Computed values

Q: What does an optimally tuned hybrid with spin-orbit coupling give for Cu₂InAlS₄ (space group I4̄, tetragonal)?
A: The calculated band gap E_g is 2.3 eV.

Task: estimate the HSE06 result for magnesium metavanadate (MgV₂O₆) (space group Pnma, orthorhombic).
Answer: calculated band gap E_g 3.5 eV

Q: What does DD-RSH-CAM with spin-orbit coupling give for wurtzite GaN (space group P63mc)?
A: The calculated band gap E_g is 3.6 eV.
Experimentally, GaN (P63mc) has a band gap of 3.4 eV (wurtzite, at Γ).

Q: What does HSE06 give for MgHg₂ZnSe₄ (space group I4̄, tetragonal)?
A: The calculated band gap E_g is 1.4 eV.

Task: estimate the r²SCAN+rVV10 result for Mn₂B₃ (space group Cmcm, orthorhombic).
Answer: calculated band gap E_g 0.0 eV

Q: What does DD-RSH-CAM with spin-orbit coupling give for ZrGe₂O₆ (space group Pbcn, orthorhombic)?
A: The calculated band gap E_g is 6.0 eV.

Task: estimate the HSE06 result for Sr4Nb2O9 (space group P63/m).
Answer: calculated band gap E_g 5.4 eV

Task: estimate the HSE06 result for LiHfON (space group I4₁md, tetragonal).
Answer: calculated band gap E_g 3.8 eV

Q: What does GW (G0W0@r²SCAN) give for hibonite (calcium hexaaluminate)?
A: The calculated band gap E_g is 7.8 eV.

Task: estimate the DD-r²SCANH with spin-orbit coupling result for Ga₄Al₂O₉ (space group C2/m, monoclinic).
Answer: calculated band gap E_g 6.3 eV

Q: What does TASK give for ScGaO3 (space group C2/m)?
A: The calculated band gap E_g is 5.2 eV.

Q: What does HSE06 give for Cd₄BeSe₅ (space group I4̄, tetragonal)?
A: The calculated band gap E_g is 1.9 eV.

Q: What does r2SCAN give for Cs3(O2)2 (space group Fdd2)?
A: The calculated band gap E_g is 0.0 eV.

Q: What does r²SCANh give for Ba₇HoCu₁₆O₁₆ (space group I4̄2m, tetragonal) (remark: 4f levels left out)?
A: The calculated band gap E_g is 0.0 eV.

Q: What does DD-r²SCANH give for lithium tetrachloroaluminate (LiAlCl₄) (space group P2₁/c, monoclinic)?
A: The calculated band gap E_g is 9.4 eV.

Task: estimate the HSE06 result for TiNbGa (space group P6₃/mmc, hexagonal).
Answer: calculated band gap E_g 0.0 eV